First-principles data

Q: What does r2SCAN with independent particles and HSE06's gap, at 589 nm give for KAlTe2 (I4/mcm) (gap: HSE06, wavelength: 589, thickness: 500)?
A: The refractive index n at 589 nm (below the direct band gap) is 2.50 and the optical birefringence at λ = 589 nm (provided ħω is below the direct bandgap) is 0.236.

Q: What does r2SCAN with independent particles and HSE06's gap, at 589 nm give for K3Lu(PO4)2 (P-3) (gap: HSE06, wavelength: 589, thickness: 500)?
A: The refractive index n at 589 nm (below the direct band gap) is 1.624 and the optical birefringence at λ = 589 nm (provided ħω is below the direct bandgap) is 0.008.

Task: estimate the r2SCAN with independent particles and HSE06's gap, at 589 nm result for spinel ZnGa2O4 (Fd-3m) (gap: HSE06, wavelength: 589, thickness: 500).
Answer: refractive index n at 589 nm (below the direct band gap) 1.902 and optical birefringence at λ = 589 nm (provided ħω is below the direct bandgap) 0.000

Task: estimate the r2SCAN with independent particles and HSE06's gap, at 589 nm result for clinokurchatovite CaMgB2O5 (gap: HSE06, wavelength: 589, thickness: 500).
Answer: refractive index n at 589 nm (below the direct band gap) 1.67 and optical birefringence at λ = 589 nm (provided ħω is below the direct bandgap) 0.042

Q: What does r2SCAN with independent particles and HSE06's gap, at 589 nm give for ferroelectric LiTaO3 (gap: HSE06, wavelength: 589, thickness: 500)?
A: The refractive index n at 589 nm (below the direct band gap) is 2.12 and the optical birefringence at λ = 589 nm (provided ħω is below the direct bandgap) is 0.023.

Q: What does r2SCAN with independent particles and G0W0's gap, at 589 nm give for MgScO(BO3) (Pnma) (gap: G0W0, wavelength: 589, thickness: 500)?
A: The refractive index n at 589 nm (below the direct band gap) is 1.72 and the optical birefringence at λ = 589 nm (provided ħω is below the direct bandgap) is 0.015.

Task: estimate the r2SCAN with independent particles and HSE06's gap, at 589 nm result for Sr4Ta6O19 (I23) (gap: HSE06, wavelength: 589, thickness: 500).
Answer: refractive index n at 589 nm (below the direct band gap) 2.03 and optical birefringence at λ = 589 nm (provided ħω is below the direct bandgap) 0.000